Calculated properties

formula & space group & case & functional & remark & result \\
\hline
monoclinic GaIn$_3$PdSr & No. 8 & uniaxial [010] strain of -1.5% & PET-OMAD-S (machine-learned potential) & - & total energy per atom referenced to zero strain 0.804 meV atom⁻¹; σ$_{uniaxial}$ (tensile > 0) -0.766 GPa \\
rhombohedral ZrMnY$_2$S$_6$ & No. 146 & (10-10) in-plane biaxial strain of -0.8% & PET-OMat-S (machine-learned potential) & - & total energy per atom referenced to zero strain 0.751 meV atom⁻¹; avg. in-plane stress (+ = tension) -0.652 GPa \\
GeSiC & I-4m2 & +1.5% biaxial strain in the (001) plane & MACE-MPA-0 (machine-learned potential) & doubtful: it relaxed to a cell whose proportions differ from the given one's by over 8% & total energy per atom referenced to zero strain 3.109 meV atom⁻¹; avg. in-plane stress (+ = tension) 2.314 GPa \\
chalcopyrite ZnSiP2 & I-42d & +0.8% biaxial strain in the (001) plane & PET-OMat-S+D3(BJ) (machine-learned potential) & - & total energy per atom referenced to zero strain 1.117 meV atom⁻¹; avg. in-plane stress (+ = tension) 1.153 GPa \\